bare Mo(110) surface, reaction MoF6 → MoF5* + F* at a full inhibitor layer of acetic acid (bound by AcOH → C2H3O* + O* + ½ H2; 3.9 per nm²), A = 1.54 nm², P = 10 Pa
functional: transition-state theory on optB88-vdW//r²SCAN+rVV10
remark: not checked against measurements; from a constrained structure, not a true saddle; other bonds change too; the adsorbed precursor is ionized, so this holds only at about one per cell; the product can fall back, so it assumes a further step that takes 1 s; with estimated vibrations
log10(r_net / s⁻¹) per site at 250 °C, competing reactions neglected: 3.8
log10(r_net / s⁻¹) per site at 400 °C, competing reactions neglected: 0.4
log10(r_net / s⁻¹) per site at 550 °C, competing reactions neglected: -1.9

bare W(110) surface, reaction C4H4N* + H2 → pyrrole + H* at a full inhibitor layer of pyrrole (bound by pyrrole → C4H4N* + ½ H2; 4.7 per nm²), A = 1.48 nm², P = 10 Pa
functional: transition-state theory on r²SCAN+rVV10
remark: this method missed its lab check on layers' densities and losses
Arrhenius activation energy for product desorption into the gas phase at 250 °C: 1.52 eV
log10(A_des / s⁻¹) for the gaseous product at 250 °C: 19.0
common logarithm of k_des in s⁻¹ for the volatile product at 250 °C: 4.3

hydroxylated α-cristobalite SiO2(101) (4.9 single silanols/nm²), reaction O-[C3H9Si]* + MoCl5 → O-MoCl4* + [C3H9Si]Cl at a full inhibitor layer of (dimethylamino)trimethylsilane (bound by SiMe3(NMe2) + H* → SiC3H9* + C2H7N; 2.5 per nm²), A = 1.63 nm², P = 10 Pa
functional: transition-state theory on HSE06-D3(BJ)//r²SCAN+rVV10
remark: not checked against measurements; a higher saddle may lie on the way; with estimated vibrations
log10 of the surface reaction rate constant relative to the adsorbed state, k in s⁻¹, T = 400 °C: -12.6

Si(100)-(2×1):H with one H per dimer atom, reaction Si-H* + Ru(acac)2(CO)2 → Si-Ru(acac)(CO)2* + Hacac (Ru(acac)2(CO)2 = bis(acetylacetonato)dicarbonylruthenium), A = 2.36 nm², P = 10 Pa
functional: transition-state theory on rev-vdW-DF2//r²SCAN+rVV10
remark: this method missed its lab check on sticking probabilities; the saddle may be that of another motion
activation energy of the reaction from the adsorbed state, from the local Arrhenius slope at 250 °C: 1.45 eV
log10 of the surface reaction rate constant relative to the adsorbed state, k in s⁻¹, T = 250 °C: -1.1
log kb (base 10, backward reaction, s⁻¹) at 250 °C: -0.3
log10 of the reaction probability per surface collision at 250 °C: -15.6